Computed values

Q: What does PBEsol give for L12 Ir3V(111) (8.8 Å film)?
A: The DOS within ~0.2 eV of E_F is 0.962 states/eV per atom.

Task: estimate the PBE result for the (11-20) surface of NbBSi2 (R3m) (4.7 Å film).
Answer: DOS within ~0.2 eV of E_F 0.481 states/eV per atom

Q: What does revPBE give for the (100) surface of Sr2LaTaAs4 (C2/m) (14.3 Å film) (remark: doubtful)?
A: The DOS within ~0.2 eV of E_F is 0.326 states/eV per atom.

Task: estimate the PBE result for a (010) film of FeSb2 (about 13 Å thick, with Sn for the outermost Sb).
Answer: DOS within ~0.2 eV of E_F 0.610 states/eV per atom, spin polarization ratio near the Fermi energy 8.74 % and largest local magnetic moment (spin contribution) 1.387 μ_B

Task: estimate the BLYP result for intermetallic NbW(010) (No. 65) (6.8 Å film).
Answer: DOS within ~0.2 eV of E_F 1.073 states/eV per atom

Task: estimate the r2SCAN result for a (11-20) slab of NaSn2As2 (sodium tin arsenide) (No. 166) (6.1 Å film).
Answer: DOS within ~0.2 eV of E_F 0.826 states/eV per atom

Task: estimate the PBEsol result for Si2CGe (No. 160).
Answer: DOS within ~0.2 eV of E_F 0.138 states/eV per atom

Task: estimate the LDA result for a sheet of Mo4S3Te5 (Pm) (2 layers).
Answer: DOS within ~0.2 eV of E_F 0.342 states/eV per atom

Q: What does LDA give for hcp rhenium(11-20) (5.5 Å film)?
A: The DOS within ~0.2 eV of E_F is 1.003 states/eV per atom.

Task: estimate the PBE result for delta-SnAu (No. 194).
Answer: DOS within ~0.2 eV of E_F 0.334 states/eV per atom and Fermi-surface average of v_F 11.31 10⁵ m/s

Q: What does LDA give for yttrium dodecaboride(001) (No. 225) (11.2 Å film)?
A: The DOS within ~0.2 eV of E_F is 0.169 states/eV per atom.

Task: estimate the PBEsol result for AlNbN2 (R-3m).
Answer: DOS within ~0.2 eV of E_F 0.231 states/eV per atom